DFT results

formula	case	theory	remark	change in oxygen K-edge X-ray absorption onset energy from that of the same atom without the defect [eV]	O K-edge XAS centroid shift vs. the same atom in the defect-free structure [eV]
amorphous Ga2O3	O atom (neighbours Ga at 1.92 Å (which has 5 O), Ga at 1.96 Å (3 O), Ga at 2.03 Å (5 O), Ga at 2.10 Å (5 O); 3.53 Å from the defect) at an O vacancy (charge 0; the missing O was bonded to 3 Ga; nearest metals Ga at 1.2 Å, Ga at 1.9 Å, Ga at 2.5 Å, Ga at 3.3 Å and Ga at 3.4 Å)	LAK with a full core hole on r²SCAN geometries	such values missed their lab check; a learned potential made the glass; includes a lasting rearrangement of the glass	0.50	0.18
amorphous InGaZnO4 of low density (5.53 g/cm³)	O atom (neighbours Ga at 1.85 Å (which has 4 O), In at 2.07 Å (4 O), In at 2.16 Å (5 O); 2.84 Å from the defect) at an O vacancy (charge +2; the missing O was bonded to 1 In, 1 Ga and 1 Zn; nearest metals Ga at 1.8 Å, Zn at 1.8 Å, In at 2.2 Å, Zn at 2.8 Å and Zn at 3.3 Å)	r²SCAN with a full core hole	such values missed their lab check; a learned potential made the glass	-0.46	0.06